DFT results

strontium gold phosphide SrAuP (P6₃/mmc), Cd_Au center, 1 in 8
functional: PET-OMat-S (machine-learned potential)
substitution energy: 1.0 eV

Ti-Ta-Mo-Ir compound TiTaMoIr, slab model of the (110) surface, about 9 Å thick, with Co for the outermost Ir
functional: r2SCAN meta-GGA
workfunction: 4.5 eV

Nb-Pd compound Nb₂Pd (I4/mcm), (100)-oriented surface, 9.5 Å film
functional: BEEF-vdW
remark: doubtful: it includes the strain energy of another functional's geometry
surface formation energy: 1.9 J m⁻²

Fe-Pt-Ni compound Fe₂Pt₄Ni₃ (C2/m)
functional: DFT (PBEsol)
remark: without LO-TO splitting
highest Γ-point phonon frequency: 244 cm^-1

Ca-Y-Pd-In compound CaYPd₄In₂ (P-6m2), W_Ca center, 1 in 4
functional: DFT (PBEsol)
density of states N(E) averaged over approximately E_F ± 0.4 eV: 0.550 states/eV per atom

Hg (P63/mmc), (10-11) surface, 10.0 Å film
functional: HSE06 hybrid DFT
workfunction: 4.1 eV
expt.: Hg (solid, R-3m): work function = 4.46 eV (polycrystal, 173 K, photoemission)

lanthanum copper phosphide LaCuP (Cmcm)
functional: DFT (PBEsol)
volume: 19 Å³/atom

Rh-Cu-Al compound Rh₃CuAl₄ (Pmmm), Li_Cu center, 1 in 4
functional: r2SCAN meta-GGA
lattice parameter a: 2.956 angstrom
unit cell dimension b: 4.221 angstrom
unit-cell edge length c: 8.472 angstrom
average nearest-neighbor distance at the 8-coordinate dopant site: 2.598 angstrom
relative variation of the volume per atom: 0.251 %

V-Rh compound VRh₃ (Pm-3m), Hf_V center, 1 in 8
functional: HSE06 hybrid DFT
substitution energy: -1.6 eV

nickel gallium germanide Ni₂GaGe₂ (Pmmn), (100)-oriented surface, 6.0 Å film
functional: r²SCAN+rVV10
workfunction: 4.9 eV

Pt-Pd-Al compound Pt₂Pd₅Al (Pbam), neutral v_Pd center (site 3 of 3), 32-atom cell
functional: HSE06 hybrid DFT
density of states N(E) averaged over approximately E_F ± 0.4 eV: 0.695 states/eV per atom

ZrBrCl, Se_Cl center in a sheet, 8.33% Se
functional: HSE06 hybrid DFT
net spin magnetic moment per cell: 1 μ_B
max. atomic spin moment m_s: 0.498 μ_B

Ag-Pd-Zn-Al compound Ag₁₇PdZn₂Al₄ (I4mm)
functional: DFT (PBEsol)
density of states N(E) averaged over approximately E_F ± 0.4 eV: 0.311 states/eV per atom

V-W-Mo compound V₃W₂Mo₃ (Immm), (100)-oriented surface, 4.6 Å film
functional: r2SCAN meta-GGA
density of states N(E) averaged over approximately E_F ± 0.2 eV: 1.163 states/eV per atom

In4Ga3AlP8 (Pm), neutral Ga-on-P antisite (site 6 of 8), 32-atom cell, from the pure elements
functional: DFT (PBEsol)
remark: doubtful
formation energy E_f: 2.5 eV

ScF3 (Pm-3m)
functional: DFT (PBEsol)
elastic constant C13: 84.97 GPa
elastic constant C33: 120.4 GPa

Cu-Pd-Au-Sn compound CuPd₆AuSn₄ (P-3m1), (10-10)-oriented surface, 7.8 Å film
functional: r2SCAN meta-GGA
mean NN distance: 2.674 angstrom
separation of the film's two opposite outermost atomic planes: 6.874 angstrom
smallest interatomic separation: 2.616 angstrom

Ti2FePt2CuAl2 (P-4m2)
functional: DFT (PBEsol)
density of states N(E) averaged over approximately E_F ± 0.4 eV: 0.527 states/eV per atom
spin polarization near the Fermi level: 20.43 %
max. atomic spin moment m_s: 1.526 μ_B

Pd-Ni-Cu compound Pd₃NiCu₂ (P4/mmm), (110)-oriented surface, 6.2 Å film
functional: DFT (PBEsol)
surface formation energy: 1.8 J m⁻²

Li₂TlAsS₄ (I-42m), (100)-oriented surface, 13.2 Å film
functional: DFT (PBEsol)
surface formation energy: 0.3 J m⁻²

Mo-Ni compound MoNi₅ (Cmmm), (100)-oriented surface, 3.6 Å film
functional: r2SCAN meta-GGA
surface formation energy: 2.6 J m⁻²

strontium lanthanum iridium silicide Sr₂LaIr₆Si₆ (Fmmm)
functional: PET-OMAD-S (machine-learned potential)
G_Hill: 92.60 GPa
VRH-averaged elastic modulus E: 224.6 GPa
max. Γ phonon freq. (computed cell): 400.2 cm^-1
ΔH_mix relative to SrIr₂Si₂ (I4/mmm) and LaIr₂Si₂ (I4/mmm): 1.320 meV per atom
Poisson's ratio (Hill): 0.212
speed of sound (longitudinal, polycrystalline): 4.933 km/s

ZrSSe (P2/m), sheet, 4 layers
functional: r²SCAN+rVV10
ionization potential (IP): 6.2 eV

thallium aluminum iodide TlAlI₄ (P2₁/c), neutral v_I center (site 4 of 4), 24-atom cell, from the pure elements
functional: HSE06 hybrid DFT
formation energy E_f: 2.6 eV

InSiS₃ (C2/m), two-dimensional structure, 1 layer
functional: rev-vdW-DF2
remark: doubtful
hole effective mass (harmonic mean over directions): 0.822 m_0

calcium antimonide CaSb (P6₃/mmc), (11-20)-oriented surface, 14.2 Å film
functional: HSEsol+SOC
remark: doubtful
surface formation energy: 0.7 J m⁻²

monoclinic aluminum orthoniobate, Cd_Al center, 1 in 6
functional: r2SCAN meta-GGA
net spin magnetic moment per cell: 1 μ_B
max. atomic spin moment m_s: 0.375 μ_B

Ti-Al compound Ti₈Al (I4/mmm), Hf_Ti center (next to 2 Al and 10 Ti), 1 in 24
functional: SOGGA
density of states N(E) averaged over approximately E_F ± 0.4 eV: 1.355 states/eV per atom

Sr-Au-Ag-Al compound Sr₂AuAg₃Al₄ (P-4m2)
functional: TASK
density of states N(E) averaged over approximately E_F ± 0.4 eV: 0.411 states/eV per atom

BaLaNO (Pca21), (010) surface, 8.6 Å film
functional: HSE06 hybrid DFT
calculated smallest direct gap: 1.227 eV

Ga₃B₂P₃Sb₂ (R3m), (11-20)-oriented surface, 3.8 Å film
functional: HSE06 hybrid DFT
electron affinity (EA): 3.7 eV

zinc metasilicate (R3c)
functional: Hartree-Fock
calculated band-gap energy: 15.6 eV